First-principles data

Calculations on a free-standing (001) slab of polar orthorhombic (Pca21) HfO2 with 6 cation layers (polar axis: c, supercell: 1×2, negative-to-positive face transfer: 1 O²⁻ per 52 Å²) with PBEsol on r²SCAN+rVV10 geometries (remark: not checked against measurements; rough, as the bare film leaves this phase) yield an energy change from the bare film (per pair of charges put on the faces, negative if favorable) of 2.821 eV.
With LDA on r²SCAN+rVV10 geometries, we obtain for an isolated slab with 8 metal-atom layers built from bulk P42/nmc ZrO2 in the (100) orientation (indexed using lattice constants 3.6 × 3.6 × 5.2 Å, O-to-N exchange, 1 × (3 O out, 2 N in) per face per lateral cell of 37 Å²) (remark: not checked against measurements; it may have no barrier to the lower form; rough, as the bare film leaves this phase; only metastable) an energy change from the bare film (per 3 O replaced by 2 N, taking up NH3 and giving off H2O, negative if favorable) of 4.900 eV.
With r²SCAN on r²SCAN+rVV10 geometries, we obtain for a free-standing (011) film of 8 cation layers cut from polar orthorhombic (Pca21) Hf0.5Zr0.5O2 (polar axis c, Hf and Zr in alternate planes, 1×2 cell, with 3 × (F⁻ added on the positive face and O replaced by F on the negative face) per 75 Å² cell) (remark: not checked against measurements; includes the effect of the field from its faces' net charge; rough, as the bare film leaves this phase) an energy change from the bare film (per pair of charges put on the faces, taking up HF and giving off H2O, negative if favorable) of -2.144 eV.